r2SCAN meta-GGA gives ordered Hf₀.₅Ti₀.₅Ag (space group #25) (3/3 superlattice) a density of states within about 0.4 eV of the Fermi energy of 0.545 states/eV per atom.
HSE12 gives Co₂Fe₃Mn₃ (space group #11) (2/2 superlattice) (remark: doubtful: the average over energy may be far from the value at the Fermi level itself, and can even change the other way) a density of states within about 0.4 eV of the Fermi energy of 0.487 states/eV per atom.
DFT (PBEsol) gives Ba2Mg4CoPt (space group C2/m) (2 + 2 superlattice) a density of states within about 0.4 eV of the Fermi energy of 0.787 states/eV per atom, a spin polarization near E_F of -15.82 % and a maximum site-projected spin moment of 0.452 μB.
OFR2 predicts that Nb₃S (space group #223) has a density of states within about 0.4 eV of the Fermi energy of 0.544 states/eV per atom.